Crystal; Symmetry; System; Functional; Remark; IP [eV]
K2NaFeO3(111) surface; Cmme; top layer KNa, then O, from the bulk band edges; r2SCAN+U; -; 3.44
Sr2HfS4(010) surface; Pbam; top layer Sr, then S, from the bulk band edges; r2SCAN+rVV10; -; 5.11
NiGaCr4Se8(111) surface; F-43m; top layer Cr, then Ni, from the bulk band edges; DFT-r2SCAN; -; 3.97
barium hexafluoroantimonate(-111) surface; P-1; top layer F, then a half-occupied layer of F, F, Sb, F, 2 F and Ba, from the bulk band edges; DFT-HSE06; -; 11.95
Zn2GeSiN4(110) surface; I-4; top layer N, then ZnGe, from the bulk band edges; DFT-HSE06; -; 6.98
ErPtSb(311) surface; F-43m; top layer Pt, then Sb, from the bulk band edges; DFT-r2SCAN; 4f levels left out; 4.46
Cd7ZnTe8(110) surface; F-43m; top layer Te, then a half-occupied layer of Cd4Te2 and Cd3ZnTe4, from the bulk band edges; r2SCAN+rVV10; -; 5.64
Ca3Fe3N5(100) surface; P-1; top layer N, then Ca, from the bulk band edges; DFT-r2SCAN; -; 3.00
Ba5V5O14(10-10) surface; P-3m1; top layer Ba2VO2, then O, from the bulk band edges; DFT-r2SCAN; -; 2.14
Sr2CaWO6; P21/c; (001) surface, ending in 2 O over CaW, from the bulk band edges; DFT-HSE06; -; 6.83
C28H28Br2Cd2N4O10; P-1; (101) surface, ending in half a plane of H over H, O, H, half a plane of H and 2 H, from the bulk band edges; r2SCAN+rVV10; -; 5.81
LaGaOS2(010) surface; Pbcm; top layer S, then La, from the bulk band edges; DFT-r2SCAN; -; 6.02
Ca2Ge7O16(201) surface; P-4b2; top layer O, then Ge, from the bulk band edges; DFT-r2SCAN; -; 7.19
Sn3(PO4)F3(11-20) surface; R3; top layer Sn, then F, from the bulk band edges; DFT-HSE06; -; 6.88
Ba2NiTeO6(10-14) surface; R-3m; top layer a half-occupied layer of Ba, then O, from the bulk band edges; DFT-HSE06; -; 5.31
C40 tungsten disilicide(10-11) surface; -; top layer 2 Si, then Si, from the bulk band edges; DFT-HSE06; -; 4.69